{"formula": "monoclinic HfO₂(1̄11) fluorinated to 18.3 F atoms/nm²", "case": "surface Hf atom (bonded to 3 O, 4 F and H; 2.2 Å below the adsorbate-free surface's top heavy atom) beside intact adsorbed ZnEt2, surface coverage 0.76 nm⁻²", "xc": "r2SCAN ΔSCF on r2SCAN+rVV10 geometries", "remark": "its lab check passed, but had no case like this; the surface is metastable, as it has a lower form; a bond of the surface opens; less sure for a transition metal in a compound", "initial-state part of the Hf 4f7/2 shift (relative to the substrate's own line) [eV]": 0.70}